Crystal  Symmetry  Method  Result
Ta2TeSe2  P21/m  DFT (r2SCAN)  number of electrons in occupied 4p states per Se atom 4.3; barycentre of the filled part of the Se 4p band referenced to the Fermi energy -4.11 eV
Ga3Pd4Ca2Ge  P-4m2  DFT (r2SCAN)  number of electrons in occupied 4d states per Pd atom 9.3; barycentre of the filled part of the Pd 4d band referenced to the Fermi energy -3.59 eV; number of electrons in occupied 4s states per Ga atom 1.3; barycentre of the filled part of the Ga 4s band referenced to the Fermi energy -6.59 eV; number of electrons in occupied 4p states per Ga atom 2.3; barycentre of the filled part of the Ga 4p band referenced to the Fermi energy -2.93 eV
GdBi3Cr4O12  Pm  r2SCAN+U  number of electrons in occupied 6p states per Bi atom 1.3; band center ε_6p − E_VBM of occupied Bi states -4.62 eV; number of electrons in occupied 3d states per Cr atom 4.1; band center ε_3d − E_VBM of occupied Cr states -2.54 eV; number of electrons in occupied 2p states per O atom 5.0; band center ε_2p − E_VBM of occupied O states -3.52 eV
Sc2PdIn8  P4/mmm  DFT (r2SCAN)  number of electrons in occupied 3d states per Sc atom 2.0; barycentre of the filled part of the Sc 3d band referenced to the Fermi energy -1.85 eV; number of electrons in occupied 4d states per Pd atom 9.3; barycentre of the filled part of the Pd 4d band referenced to the Fermi energy -3.91 eV; number of electrons in occupied 5s states per In atom 1.1; barycentre of the filled part of the In 5s band referenced to the Fermi energy -5.88 eV
AlZr4C2S  P-6m2  DFT (r2SCAN)  number of electrons in occupied 3p states per S atom 4.6; barycentre of the filled part of the S 3p band referenced to the Fermi energy -5.05 eV
Ga11Cs8  R-3c  DFT (r2SCAN)  number of electrons in occupied 5p states per Cs atom 5.9; barycentre of the filled part of the Cs 5p band referenced to the Fermi energy -10.78 eV; number of electrons in occupied 4s states per Ga atom 1.3; barycentre of the filled part of the Ga 4s band referenced to the Fermi energy -5.58 eV; number of electrons in occupied 4p states per Ga atom 2.2; barycentre of the filled part of the Ga 4p band referenced to the Fermi energy -2.81 eV
Sc8P3NS3  R-3m  DFT (r2SCAN)  number of electrons in occupied 3p states per S atom 4.8; barycentre of the filled part of the S 3p band referenced to the Fermi energy -5.24 eV
EuAtBr  Pnma  r2SCAN+rVV10  number of electrons in occupied 5d states per Eu atom 1.2; number of electrons in occupied 4f states per Eu atom 7.0; band center ε_4f − E_VBM of occupied Eu states -0.08 eV; number of electrons in occupied 6p states per At atom 5.2; band center ε_6p − E_VBM of occupied At states -3.37 eV; number of electrons in occupied 4p states per Br atom 5.4
Ta6RuRh5  Immm  DFT (r2SCAN)  number of electrons in occupied 5d states per Ta atom 3.9; barycentre of the filled part of the Ta 5d band referenced to the Fermi energy -2.70 eV; number of electrons in occupied 4d states per Ru atom 7.3; barycentre of the filled part of the Ru 4d band referenced to the Fermi energy -2.78 eV; number of electrons in occupied 4d states per Rh atom 8.2; barycentre of the filled part of the Rh 4d band referenced to the Fermi energy -3.17 eV
Nb5GaSn2  I4/mcm  DFT (r2SCAN)  number of electrons in occupied 4d states per Nb atom 4.3; barycentre of the filled part of the Nb 4d band referenced to the Fermi energy -2.04 eV; number of electrons in occupied 4s states per Ga atom 1.0; barycentre of the filled part of the Ga 4s band referenced to the Fermi energy -7.24 eV; number of electrons in occupied 4p states per Ga atom 2.3; barycentre of the filled part of the Ga 4p band referenced to the Fermi energy -3.14 eV
GaIr2Ni5  Fmmm  DFT (r2SCAN)  number of electrons in occupied 3d states per Ni atom 8.8; barycentre of the filled part of the Ni 3d band referenced to the Fermi energy -2.22 eV; number of electrons in occupied 5d states per Ir atom 8.0; barycentre of the filled part of the Ir 5d band referenced to the Fermi energy -3.57 eV; number of electrons in occupied 4s states per Ga atom 1.3; barycentre of the filled part of the Ga 4s band referenced to the Fermi energy -7.91 eV
ZnAgPd6  C2/m  DFT (r2SCAN)  number of electrons in occupied 4d states per Pd atom 9.4; barycentre of the filled part of the Pd 4d band referenced to the Fermi energy -2.38 eV; number of electrons in occupied 4d states per Ag atom 9.8; barycentre of the filled part of the Ag 4d band referenced to the Fermi energy -4.28 eV; number of electrons in occupied 3d states per Zn atom 10; barycentre of the filled part of the Zn 3d band referenced to the Fermi energy -6.92 eV
CrSbS2  Pc  r2SCAN+rVV10  number of electrons in occupied 3d states per Cr atom 4.7; barycentre of the filled part of the Cr 3d band referenced to the Fermi energy -2.83 eV; number of electrons in occupied 5s states per Sb atom 1.8; barycentre of the filled part of the Sb 5s band referenced to the Fermi energy -8.97 eV; number of electrons in occupied 5p states per Sb atom 2.8; barycentre of the filled part of the Sb 5p band referenced to the Fermi energy -3.45 eV
CsScGeTe3  P21/m  r2SCAN+rVV10  number of electrons in occupied 4p states per Ge atom 2.3; number of electrons in occupied 5s states per Te atom 1.8; band center ε_5s − E_VBM of occupied Te states -10.75 eV; number of electrons in occupied 5p states per Te atom 4.6; band center ε_5p − E_VBM of occupied Te states -2.18 eV
CuBaP  I41md  DFT (r2SCAN)  number of electrons in occupied 5p states per Ba atom 6.0; band center ε_5p − E_VBM of occupied Ba states -13.16 eV; number of electrons in occupied 3d states per Cu atom 9.8; band center ε_3d − E_VBM of occupied Cu states -2.74 eV; number of electrons in occupied 3p states per P atom 4.7; band center ε_3p − E_VBM of occupied P states -2.23 eV
RhRuSe4  P21/c  DFT (r2SCAN)  number of electrons in occupied 4d states per Rh atom 8.1; barycentre of the filled part of the Rh 4d band referenced to the Fermi energy -3.46 eV; number of electrons in occupied 4d states per Ru atom 7.2; barycentre of the filled part of the Ru 4d band referenced to the Fermi energy -3.01 eV; number of electrons in occupied 4p states per Se atom 4.1; barycentre of the filled part of the Se 4p band referenced to the Fermi energy -5.05 eV